Calculated properties

Crystal	Symmetry	System	Method	Remark	Result
Ca₃PdIn₃Ge₂	P-62m, No. 189	(10-10) surface, 12.6 Å thin film	hybrid DFT (HSE06)	-	mean density of states in a window of roughly ±0.2 eV centred on EF 0.413 states/eV per atom
La3IrAu	Cmcm	(110) surface, 11.9 Å film	hybrid DFT (HSE06)	-	mean density of states in a window of roughly ±0.2 eV centred on EF 0.751 states/eV per atom
ScVB4	P6/mmm	(11-20) surface, 9.1 Å film	DFT (LDA)	-	mean density of states in a window of roughly ±0.2 eV centred on EF 0.335 states/eV per atom
NbVFe₂	P4/mmm, No. 123	(110) surface, 5.9 Å thin film	DFT (PBEsol)	doubtful	mean density of states in a window of roughly ±0.2 eV centred on EF 1.068 states/eV per atom; spin polarisation near the Fermi level -32.72 %; maximum local spin moment 1.169 μB
Rh₂AgSn₄	R-3m, No. 166	-	DFT (PBEsol)	-	mean density of states in a window of roughly ±0.2 eV centred on EF 0.415 states/eV per atom; Voigt–Reuss–Hill shear modulus 33.86 GPa; VRH Young's modulus 91.60 GPa; elastic constant C11 137.4 GPa; elastic constant C12 93.85 GPa; elastic constant C13 73.16 GPa
HfCrN	P4/nmm	(100) surface, 4.6 Å film	DFT (r2SCAN)	doubtful	mean density of states in a window of roughly ±0.2 eV centred on EF 0.416 states/eV per atom; spin polarisation near the Fermi level -25.79 %; maximum local spin moment 3.299 μB
CaMg2Cu4	I4/mmm	(100) surface, 13.1 Å film	DFT (PBEsol)	-	mean density of states in a window of roughly ±0.2 eV centred on EF 0.441 states/eV per atom
IrCuO4	I41md	(110) surface, 4.4 Å film	DFT (LDA)	-	mean density of states in a window of roughly ±0.2 eV centred on EF 1.034 states/eV per atom
ZrSnS₂Se₂	C2/m, No. 12	2D sheet, 3-layer	rVV10	-	mean density of states in a window of roughly ±0.2 eV centred on EF 0.223 states/eV per atom
CaLaPd2As2	P-3m1	-	DFT (r2SCAN)	-	mean density of states in a window of roughly ±0.2 eV centred on EF 0.255 states/eV per atom
CoNi₂Al₂	-	(001)-oriented slab, ca. 7 Å thick, in the ordered crystal's own setting, outermost Ni sites occupied by Pt	TASK	-	mean density of states in a window of roughly ±0.2 eV centred on EF 0.300 states/eV per atom
Hf2VCN2	P3m1	(11-20) surface, 4.7 Å film	DFT (PBEsol)	-	mean density of states in a window of roughly ±0.2 eV centred on EF 0.618 states/eV per atom
HfGe	Fm-3m, No. 225	(001) surface, 21.5 Å thin film	optB88-vdW	-	mean density of states in a window of roughly ±0.2 eV centred on EF 0.188 states/eV per atom
TiAl₃N₄	I4/mmm, No. 139	(100) surface, 6.2 Å thin film	DFT (r2SCAN)	-	mean density of states in a window of roughly ±0.2 eV centred on EF 0.377 states/eV per atom
Ba3Pd3Cu	C2/m	(001) surface, 14.9 Å film	r2SCAN+SOC	-	mean density of states in a window of roughly ±0.2 eV centred on EF 0.307 states/eV per atom
NiNb₂S₆	C2/m, No. 12	2D sheet, 2-layer	rVV10	-	mean density of states in a window of roughly ±0.2 eV centred on EF 0.189 states/eV per atom
Sc₃RhGa₃Si₂	P-62m, No. 189	(10-10) surface, 5.7 Å thin film	DFT (r2SCAN)	-	mean density of states in a window of roughly ±0.2 eV centred on EF 0.508 states/eV per atom
Y3RuNi2	P4/mmm	(101) surface, 12.7 Å film	DFT (PBEsol)	-	mean density of states in a window of roughly ±0.2 eV centred on EF 0.694 states/eV per atom
Sc₃RhCo₂Ge₃	Amm2, No. 38	(010) surface, 5.5 Å thin film	HISS	-	mean density of states in a window of roughly ±0.2 eV centred on EF 0.302 states/eV per atom; spin polarisation near the Fermi level 6.74 %; maximum local spin moment 1.882 μB
MgSc₂In	Pmmm, No. 47	-	DFT (PBEsol)	-	mean density of states in a window of roughly ±0.2 eV centred on EF 0.970 states/eV per atom; average vF 2.515 10⁵ m/s; Voigt–Reuss–Hill shear modulus 38.61 GPa; VRH Young's modulus 95.92 GPa; polycrystalline Poisson's ratio ν (Hill average) 0.242; speed of sound (longitudinal, polycrystalline) 5.123 km/s
In₅Sn	R32, No. 155	(10-10) surface, 4.9 Å thin film	hybrid DFT (HSE06)	doubtful	mean density of states in a window of roughly ±0.2 eV centred on EF 0.335 states/eV per atom
Ca₂Cu₂Ga	Immm, No. 71	-	DFT (r2SCAN)	-	mean density of states in a window of roughly ±0.2 eV centred on EF 0.442 states/eV per atom
ZrAuZn₂	-	(110)-oriented slab, thickness: approx. 9 Å	DFT (r2SCAN)	doubtful	mean density of states in a window of roughly ±0.2 eV centred on EF 0.450 states/eV per atom
TiPtAuCu	I-4m2	-	WC	doubtful: the average over energy may be far from the value at the Fermi level itself, and can even change the other way	mean density of states in a window of roughly ±0.2 eV centred on EF 0.872 states/eV per atom